Computed values

GGA-PBE run on pseudobrookite MgTi2O5, (001) surface plane, 15.2 Å thick film finished: surface energy = 1.06 J/m²
GGA-PBE run on IrPtO4 [P-421m], (100) surface, 9.1 Å film finished: work function = 6.66 eV
r²SCAN run on KNaTaNbO6 [F-43m, cubic] finished: volume = 12.5 Å³ per atom
MACE-MPA-0 (machine-learned potential) run on WMo2 [Fmmm, orthorhombic] finished: volume = 15.8 Å³ per atom
HSE06@PBE run on Sb2Te3 [Pnma, orthorhombic] finished: calculated smallest direct gap = 0.745 eV
r2SCAN+rVV10 run on Nb3Te4 [P63/m, hexagonal], (0001) surface plane, 5.4 Å thick film finished: density of states within about 0.2 eV of the Fermi level = 0.486 states/eV per atom
GGA-PBEsol run on NaAs [P212121], (100) surface, 11.8 Å film finished: mean distance to the nearest neighbour = 2.683 Å, distance between the film's outermost nuclei = 10.36 Å, shortest distance between two atoms = 2.357 Å
r2SCANh run on TlVO3 [Pbcm], (010) surface, 11.0 Å film finished: calculated band gap = 3.71 eV
WC run on chalcopyrite BeSiAs2, (110) surface plane, 15.1 Å thick film finished: ionization potential = 5.16 eV
PET-OMat-S (machine-learned potential) run on GeSiO4 [Cmmm, orthorhombic], (010) surface plane, 12.3 Å thick film finished: surface energy = 0.88 J/m²
LDA run on Hf2AlTiC4 [Pmmm, orthorhombic], neutral hafnium vacancy, 32-site supercell, all Δμ = 0 relative to the elemental phases finished: formation energy = 9.34 eV
LDA run on 1T-HfS2 [P-3m1] finished: volume = 20.7 Å³ per atom